The etch step (*Ge)2(*SiH)GeH + HF(g) → (*Ge)2(*SiH)GeF + H2(g) (HF replacing H) on 2×1-reconstructed Si₀.₅Ge₀.₅(100) surface, one H per dimer atom (1.22 nm² cell) was studied in r2SCAN+rVV10 (remark: this method missed its lab check on barriers; a lower path may exist; one random arrangement of the alloy), where its activation energy E_a, referenced to the adsorbed state equals 1.47 eV, its energy of the TS referenced to the separated reactants equals 1.24 eV, its activation energy of the reverse reaction, measured from the adsorbed products equals 1.68 eV and its overall barrier including desorption (largest rise from any state to a later one) equals 1.47 eV.
The reaction O-H* + PCl3 → O-PCl2* + HCl on amorphous SiO₂ after drying, with exposed, strained Si and a free OH coverage of 1.4 per nm² (1.45 nm² cell) was studied in ωB97M-V//r2SCAN+rVV10 (remark: r2SCAN+rVV10 missed its lab check on barriers; one patch of a glass that a learned potential made; the slab has a lower form), where its activation energy E_a referenced to the adsorbed state equals 1.52 eV and its transition-state energy referenced to the reactants at infinite separation equals 0.86 eV.
The reaction CoCp(CO)2 → Co(C5H5)(CO)* + CO* (dissociative adsorption) on clean (111) surface of Rh (0.99 nm² cell) was studied in r2SCAN+rVV10 (remark: this method missed its lab check on barriers; r2SCAN+rVV10's magnetism here may be an artefact), where its E_a (relative to the adsorbed state) equals 0.04 eV, its apparent barrier referenced to separated reactants equals -3.22 eV and its reverse activation energy equals 0.71 eV.
The reaction Si-F + NH3 → Si-NH2 + HF of one molecule with one Si-F bond in fluorosilicate glass (SiOF) with 7 atomic percent fluorine (model composition Si₃₆F₈O₆₈) (at the bond with the lowest transition state found) was studied in PBE0-D3(BJ) on r2SCAN+rVV10 geometries (remark: barely checked against measurements; the glass is a bond-switching model; probably about 0.2 eV too low, to judge by coupled cluster on molecules), where its reaction barrier measured from the molecule's most stable state beside the bond equals 0.72 eV.
The etch step (*N)2(*NH)Si(NH2) + HF(g) → (*N)2SiF(NH2)···*NH2 (HF adding across the Si-N back bond (to *NH), with a neighbouring group of the surface as the proton's relay) on amorphous Si₃N₄ substrate covered with NH₂ at 4.3 per nm² and NH at 4.3 per nm² (at the Si that starts bonded to N at 1.71, N at 1.71, N at 1.81 and N at 1.85 Å, 1.16 nm² cell) was studied in HSE06-D3(BJ)//r2SCAN+rVV10 (remark: r2SCAN+rVV10 missed its lab check on barriers; a higher saddle may lie on the way; its edge-sharing tetrahedra may be unusually reactive; one patch of a glass that a learned potential made; one site of one small amorphous model; the saddle covers only a later part of the step; the surface is metastable, as it has a lower form), where its kinetic barrier from the starting point of the reaction pathway equals 1.67 eV and its ΔE‡ measured from the separated reactants equals 0.81 eV.
Within ωB97M-V//r2SCAN+rVV10 with a CCSD(T) cluster correction, the reaction GeH4(g) + H* → GeH3* + H2(g) (exchange with a surface group; the molecule's Ge atom gives one of its own H atoms to the leaving group, and takes the surface's) at a surface Si atom on H-covered Si(001)-2×1, strained by +1.5% in its plane (2.44 nm² cell) (remark: not checked against measurements; a lower path may exist) is found to have an E_a (relative to the adsorbed state) of 2.31 eV, an apparent barrier referenced to separated reactants of 2.04 eV, a reverse reaction barrier relative to the adsorbed product state of 2.38 eV and an overall energy barrier including desorption (largest rise from any state to a later one) of 2.31 eV.
Within rev-vdW-DF2//r2SCAN+rVV10, the reaction C3H4F3S* + H* → CF3C2H4SH at a full inhibitor layer of CF3C2H4SH (bound by CF3C2H4SH + OH* → C3H4SF3* + H2O; 2.7 per nm²) on amorphous Al2O3 with 7.2 OH per nm² (1.11 nm² cell) (remark: r2SCAN+rVV10 missed its lab check on layers' densities and losses; one patch of a glass that a learned potential made; the slab has a lower form) is found to have a reaction barrier of 0.19 eV, an energy of reaction to the adsorbed products of 0.17 eV, an overall reaction energy to the desorbed, non-interacting products of 1.12 eV and a product desorption energy of 0.95 eV.
The etch step CHF3(g) → CHF2 (on 2 Ru) + F (on 1 Al and 1 Ru) (CHF3 breaking its C-F bond) on bare RuAl(110) (1.00 nm² cell) was studied in RPBE//r2SCAN+rVV10 (remark: not checked against measurements; a lower path may exist; its electronic state is in doubt; r2SCAN+rVV10's magnetism here may be an artefact), where its activation energy E_a, referenced to the adsorbed state equals 1.45 eV, its energy of the TS referenced to the separated reactants equals 1.56 eV, its reverse activation energy equals 1.71 eV and its overall activation barrier (maximum energy increase from any state to a subsequent one) equals 1.56 eV.
Within r2SCAN+rVV10, the reaction C5H7O2* + H2O → Hacac + OH* at a full inhibitor layer of acetylacetone (enol) (bound by Hacac + OH* → C5H7O2* + H2O; 3.0 per nm²) on hydroxylated m-ZrO₂(1̄11) with 4.5 × 10¹⁴ bridging OH/cm² (1.33 nm² cell) (remark: this method missed its lab check on layers' densities and losses) is found to have an activation energy E_a referenced to the adsorbed state of 1.53 eV, a transition-state energy referenced to the reactants at infinite separation of 0.65 eV and a ΔE_rxn (separated reactants → separated products) of 0.95 eV.
The ligand transfer F* + AlCl(CH3)2 → Cl* + AlF(CH3)2, which hands Cl to a top Hf atom (originally bonded to 5 F and 3 O; already with 1 Cl in place of as many F) on m-HfO₂(1̄11) fluorinated to 18.3 F per nm² (1.31 nm² cell) was studied in HSE06-D3(BJ)//r2SCAN+rVV10 (remark: r2SCAN+rVV10 missed its lab check on barriers; a lower path may exist; the starting surface has a lower form; the surface is metastable, as it has a lower form), where its activation energy E_a, referenced to the adsorbed state equals 0.88 eV, its energy of the TS referenced to the separated reactants equals -0.65 eV and its activation energy of the reverse reaction, measured from the adsorbed products equals 0.26 eV.
Within HSE06-D3(BJ)//r2SCAN+rVV10, the reaction GeH3* → GeH* + H2(g) (elimination from an adsorbed fragment; the group's H leaves with one of its own H atoms) at two bonded surface atoms (Ge-GeH3 and Ge-H) on Ge(110) surface with its remaining dangling bonds terminated by H (1.36 nm² cell) (remark: not checked against measurements; a higher saddle may lie on the way; a lower path may exist; the saddle covers only part of the step; the surface rearranged as it relaxed) is found to have an activation energy E_a of 1.77 eV and a reverse reaction barrier relative to the adsorbed product state of 0.38 eV.
Within r2SCAN+rVV10, the reaction AcOH → OAc* + H* (by O-H scission; AcOH = acetic acid) on amorphous MoO₃ with an OH density of 4.1 nm⁻², as a model of native Mo oxide (1.46 nm² cell) (remark: this method missed its lab check on barriers; a lower path may exist; one patch of a glass that a learned potential made) is found to have an activation energy E_a referenced to the adsorbed state of 0.68 eV and a transition-state energy referenced to the reactants at infinite separation of -0.49 eV.
Within r2SCAN+rVV10, the reaction MoF5* + H2 → MoHF4* + HF on amorphous Ta2O5 with 4.7 OH per nm², carrying the product of O-H* + MoF6 → O-MoF5* + HF (1.27 nm² cell) (remark: not checked against measurements; a lower path may exist; one patch of a glass that a learned potential made; the precursor's own reaction is doubtful; the slab has a lower form) is found to have an activation energy E_a referenced to the adsorbed state of 1.39 eV and a transition-state energy referenced to the reactants at infinite separation of 1.31 eV.
Within rev-vdW-DF2//r2SCAN+rVV10, the reaction HfCl4 → HfCl3* + Cl* at a full inhibitor layer of bis(dimethylamino)dimethylsilane (bound by SiMe2(NMe2)2 → SiC4H12N* + C2H6N*; 1.1 per nm²) on bare TiN(100) (1.78 nm² cell) (remark: not checked against measurements; its electronic state is in doubt) is found to have an activation energy E_a referenced to the adsorbed state of 0.65 eV.
Within ωB97M-V//r2SCAN+rVV10, the reaction MoO2Br2 → MoO2Br* + Br* on amorphous TiO2 with 4.1 OH per nm² (1.46 nm² cell) (remark: r2SCAN+rVV10 missed its lab check on barriers; one patch of a glass that a learned potential made; the saddle may be that of another motion) is found to have an activation energy E_a referenced to the adsorbed state of 0.37 eV and a transition-state energy referenced to the reactants at infinite separation of -1.01 eV.
Within optB88-vdW//r2SCAN+rVV10, the reaction MoCl5 → MoCl4* + Cl* on bare W(110) (1.13 nm² cell) (remark: r2SCAN+rVV10 missed its lab check on barriers; a lower, reacted state exists) is found to have an activation energy E_a referenced to the adsorbed state of 0.05 eV.
Within RPBE//r2SCAN+rVV10, the reaction HfCp(OMe)3 → Hf(OMe)3* + C5H5* (HfCp(OMe)3 = (cyclopentadienyl)trimethoxohafnium) on bare Co(0001) (0.84 nm² cell) (remark: r2SCAN+rVV10 missed its lab check on barriers; crowded by its periodic images; the saddle covers only part of the step; the saddle may be that of another motion) is found to have an activation energy E_a referenced to the adsorbed state of 0.84 eV and a transition-state energy referenced to the reactants at infinite separation of 1.66 eV.
The reaction N-H* + MoO2Cl2 → N-MoOCl2(OH)* on AlN(0001), with NH2 on three in four of the top Al atoms and NH3 on the rest (1.00 nm² cell) was studied in rev-vdW-DF2//r2SCAN+rVV10 (remark: r2SCAN+rVV10 missed its lab check on barriers; a higher saddle may lie on the way; includes a surface proton's move; other bonds change too; the polar slab has an unscreened field), where its activation energy E_a referenced to the adsorbed state equals 0.39 eV.
Within rev-vdW-DF2 on r2SCAN+rVV10 geometries, the reaction Si-H + HF → Si-F + H2 of one molecule with one Si-H bond in hydrogenated amorphous silicon, with 10% H (modelled as H12Si108) (at one 1.5 Å bond picked for a low product, with the attacked Si bonded to 1 H and 3 Si, and the leaving H to 1 Si) (remark: barely checked against measurements; a learned potential made the glass; probably about 0.2 eV too low, to judge by coupled cluster on molecules) is found to have a reaction barrier measured from the molecule's most stable state beside the bond of 1.28 eV.
Within r2SCAN+rVV10, the etch step *CuF + *F → CuF2(g) (the Cu is an adatom, and takes F from the terrace) on Cu(111) with 1.1 F per nm² on its terrace (0.88 nm² cell) (remark: not checked against measurements; a higher saddle may lie on the way) is found to have an energy barrier of 0.26 eV and an activation energy of the reverse reaction, measured from the adsorbed products of 0.58 eV.
Within RPBE//r2SCAN+rVV10, the etch step *NH + HF(g) → F (on 1 Ga) + *NH-H (HF splitting its H-F bond) on F/H-terminated GaN(101̄0) (one F per surface Ga, one H per surface N) (0.99 nm² cell) (remark: not checked against measurements) is found to have a forward barrier from the adsorbed state of 1.90 eV, a ΔE‡ measured from the separated reactants of 1.70 eV and a reverse activation energy of 0.30 eV.
The reaction Mo(MeCp)(CO)2(NO) → Mo(MeCp)(CO)(NO)* + CO* (Mo(MeCp)(CO)2(NO) = dicarbonyl(methylcyclopentadienyl)(nitrosyl)molybdenum) on bare ruthenium(0001) (1.01 nm² cell) was studied in r2SCAN+rVV10 (remark: this method missed its lab check on barriers; a structure isn't fully relaxed), where its activation energy E_a referenced to the adsorbed state equals 0.50 eV and its transition-state energy referenced to the reactants at infinite separation equals -4.50 eV.
Within rev-vdW-DF2//r2SCAN+rVV10, the ligand transfer F* + SiCl4 → Cl* + SiFCl3, which hands Cl to a top Ga atom (originally bonded to 5 F) on GaF₃(011̄2) at its fivefold site (2.01 nm² cell) (remark: r2SCAN+rVV10 missed its lab check on barriers) is found to have an activation energy E_a, referenced to the adsorbed state of 0.38 eV, an energy of the TS referenced to the separated reactants of -0.15 eV, an activation energy of the reverse reaction, measured from the adsorbed products of 0.64 eV and an overall barrier including desorption (largest rise from any state to a later one) of 0.38 eV.
Within HSE06-D3(BJ)//r2SCAN+rVV10, the reaction O-H* + MoCp2H2 → O-MoH2(C5H5)* + CpH (MoCp2H2 = bis(cyclopentadienyl)dihydridomolybdenum) on amorphous WO₃ slab with a surface OH density of 4.1 per nm², modeling the native oxide on tungsten (1.46 nm² cell) (remark: r2SCAN+rVV10 missed its lab check on barriers; one patch of a glass that a learned potential made) is found to have an activation energy E_a referenced to the adsorbed state of 0.91 eV and a transition-state energy referenced to the reactants at infinite separation of -0.45 eV.
Within HSE06-D3(BJ)//r2SCAN+rVV10, the reaction C4H9S* → C4H8 + S* + H* at a full inhibitor layer of butanethiol (bound by BuSH + OH* → C4H9S* + H2O; 5.2 per nm²) on a-InGaZnO₄ with an OH site density of 6.9 sites/nm² (1.16 nm² cell) (remark: r2SCAN+rVV10 missed its lab check on layers' densities and losses; one patch of a glass that a learned potential made; other bonds change too; the slab has a lower form) is found to have a reaction barrier of 2.25 eV, an energy of reaction to the adsorbed products of 0.42 eV, an overall reaction energy to the desorbed, non-interacting products of 0.81 eV and a product desorption energy of 0.39 eV.
Within RPBE//r2SCAN+rVV10, the reaction Mg(C5H5)2(g) → MgC5H5* + C5H5* (dissociative adsorption; MgC5H5 goes to the In atom and C5H5 to the P atom) at two top atoms that surface each other across a trough (bare In and bare P) on InP(110) clean surface (1.47 nm² cell) (remark: r2SCAN+rVV10 missed its lab check on barriers; a lower path may exist) is found to have a reaction barrier starting from an intermediate, E_act of 1.17 eV, an apparent barrier referenced to separated reactants of 1.66 eV, an E_a,rev (from an intermediate) of -0.12 eV and an effective energy barrier (largest climb from any state to any later state on the path) of 1.66 eV.
The etch step *MoCl2 + *Cl → MoCl3(g) (the Mo is an adatom, and takes Cl from the terrace) on Mo(110) with 0.9 Cl per nm² on its terrace (1.12 nm² cell) was studied in r2SCAN+rVV10 (remark: not checked against measurements; other bonds change too), where its energy barrier equals 1.08 eV and its activation energy of the reverse reaction, measured from the adsorbed products equals 0.43 eV.
The reaction Mo(MeCp)(CO)2(NO) → Mo(MeCp)(CO)(NO)* + CO* (Mo(MeCp)(CO)2(NO) = dicarbonyl(methylcyclopentadienyl)(nitrosyl)molybdenum) on bare platinum(111) (1.07 nm² cell) was studied in optB88-vdW//r2SCAN+rVV10 (remark: r2SCAN+rVV10 missed its lab check on barriers; a lower path may exist; its electronic state is in doubt), where its activation energy E_a referenced to the adsorbed state equals 0.26 eV and its transition-state energy referenced to the reactants at infinite separation equals -2.48 eV.
Within r2SCAN+rVV10, the reaction Mg (adatom) + Ga (top layer) → Mg (top layer) + Ga (adatom) (an adatom's exchange into the top layer) on GaSb(110) clean surface (1.58 nm² cell) (remark: not checked against measurements) is found to have an activation energy E_a of 0.85 eV, a reverse activation energy of 0.59 eV and an effective energy barrier (largest climb from any state to any later state on the path) of 0.85 eV.